DFT results

| compound | space group | case | method | remark | surface energy per unit area [J m⁻²] |
|---|---|---|---|---|---|
| GeSiTi | Fdd2, orthorhombic | (100) surface, 3.7 Å film | PET-OMat-S (machine-learned potential) | - | 1.55 |
| thenardite-type silver sulfate | - | (010) surface, 14.2 Å film | SCAN | doubtful: it includes the strain energy of another functional's geometry | 0.40 |